Computed values

Calculations on an orthorhombic NiCo2Si6(100) slab in No. 71 (3.8 Å slab) with PBEsol yield a surface energy of 1.80 J/m2. Calculations on a rhombohedral CuAl(10-10) slab in No. 166 (6.4 Å slab) with EAM (force field) yield a surface energy of 1.39 J/m2. In experiments on Zr (α (hcp), P63/mmc), the mean surface energy is 1.9 J/m². With PET-OMAD-S (machine-learned potential), we obtain for a hexagonal close-packed zirconium(10-10) slab (8.3 Å slab) a surface energy of 1.71 J/m2. Calculations on a rhombohedral ordered PbSe0.5Te0.5(11-20) slab in No. 166 (6.7 Å slab) with PBEsol yield a surface energy of 0.54 J/m2. Calculations on an orthorhombic VZrP(001) slab in No. 62 (3.9 Å slab) with LDA (remark: doubtful: it includes the strain energy of another functional's geometry) yield a surface energy of 2.76 J/m2. With PBEsol, we obtain for the (11-20) surface of LiSbO3 in R-3 (10.4 Å film) a surface energy of 1.32 J/m2. Calculations on the (11-20) surface of Al3InAsSb3 in R3m (17.3 Å film) with rev-vdW-DF2 (remark: doubtful: it includes the strain energy of another functional's geometry) yield a surface energy of 0.91 J/m2. With PBE, we obtain for the (110) surface of Co2CrSi in Fm-3m (8.0 Å film) a surface energy of 2.19 J/m2. Calculations on a tetragonal ordered Sr0.5Ca0.5Te(110) slab in No. 123 (19.4 Å slab) with PBEsol yield a surface energy of 0.33 J/m2. With PET-OMat-S (machine-learned potential), we obtain for the (10-10) surface of VMoN2 in P-3m1 (9.7 Å film) a surface energy of 1.89 J/m2. Calculations on the (10-10) surface of TaMo3N4 in P-3m1 (4.9 Å film) with PET-OMAD-S (machine-learned potential) yield a surface energy of 1.37 J/m2. With PW91, we obtain for the (100) surface of WP2 in C2/m (7.4 Å film) (remark: doubtful: it includes the strain energy of another functional's geometry) a surface energy of 1.57 J/m2. With Stillinger-Weber (force field), we obtain for the (10-10) surface of wurtzite ZnS in P63mc (6.6 Å film) a surface energy of 1.03 J/m2. Calculations on a monoclinic CoLiF4(010) slab in No. 14 (7.2 Å slab) with r2SCAN (remark: not the ground state) yield a surface energy of 0.64 J/m2. With PW91, we obtain for the (110) surface of chalcopyrite ZnSiP2 in I-42d (13.4 Å film) (remark: doubtful: it includes the strain energy of another functional's geometry) a surface energy of 0.83 J/m2. With LDA, we obtain for an orthorhombic Cd3SeTe2(010) slab in No. 44 (20.2 Å slab) (remark: doubtful: it includes the strain energy of another functional's geometry) a surface energy of 0.35 J/m2. Experiment gives SiO2 (phase not stated) a mean surface energy of 0.3 J/m². With LDA, we obtain for the (110) facet of orthorhombic tridymite (silicon dioxide) in No. 20 (8.8 Å slab) (remark: doubtful: it includes the strain energy of another functional's geometry) a surface energy of 1.62 J/m2. With MACE-MPA-0 (machine-learned potential), we obtain for the (100) surface of RuB2 in Pmmn (4.3 Å film) a surface energy of 2.41 J/m2. Calculations on an orthorhombic ordered AlP0.8As0.2(100) slab in No. 44 (7.8 Å slab) with PBE+D3(BJ) (remark: doubtful: it includes the strain energy of another functional's geometry) yield a surface energy of 1.10 J/m2. Calculations on a monoclinic B2NAs(010) slab in No. 8 (4.2 Å slab) with SevenNet-0 (machine-learned potential) yield a surface energy of 0.51 J/m2. With PBE, we obtain for an orthorhombic Si2CGe(100) slab in No. 31 (5.0 Å slab) (remark: doubtful: it includes the strain energy of another functional's geometry) a surface energy of 1.23 J/m2. Calculations on a trigonal In3AsSb2(11-20) slab in No. 156 (6.8 Å slab) with PET-MAD-S 1.6 (machine-learned potential) yield a surface energy of 0.50 J/m2. With LDA, we obtain for a trigonal Ni2Co(0001) slab in No. 164 (12.0 Å slab) (remark: doubtful: it includes the strain energy of another functional's geometry) a surface energy of 2.44 J/m2. Calculations on a monoclinic BiSb3Se2Te4(010) slab in No. 8 (6.3 Å slab) with PBE yield a surface energy of 0.27 J/m2. With PBEsol, we obtain for a monoclinic ordered MoSi0.5Ge0.5(100) slab in No. 4 (4.9 Å slab) (remark: doubtful: it includes the strain energy of another functional's geometry) a surface energy of 2.02 J/m2. Calculations on a B20 BeAu(001) slab (4.7 Å slab) with PBE (remark: doubtful: it includes the strain energy of another functional's geometry) yield a surface energy of 1.10 J/m2. With PBEsol, we obtain for an orthorhombic TiSiGe(110) slab in No. 22 (6.3 Å slab) a surface energy of 1.86 J/m2. Calculations on a trigonal AlGaInP3(11-20) slab in No. 156 (8.0 Å slab) with LAK (remark: doubtful: it includes the strain energy of another functional's geometry) yield a surface energy of 0.83 J/m2. Calculations on the (010) surface of PbTe in P63/mmc (15.5 Å film) with optB86b-vdW (remark: doubtful: it includes the strain energy of another functional's geometry) yield a surface energy of 0.43 J/m2. With SevenNet-0 (machine-learned potential), we obtain for a beta-germanium(IV) nitride(0001) slab in No. 176 (6.2 Å slab) a surface energy of 1.81 J/m2. With r²SCAN+rVV10, we obtain for a monoclinic VTaO5(010) slab in No. 11 (7.5 Å slab) a surface energy of 0.78 J/m2. With SevenNet-0 (machine-learned potential), we obtain for a monoclinic MoW2GeSi5(010) slab in No. 8 (4.5 Å slab) a surface energy of 1.21 J/m2.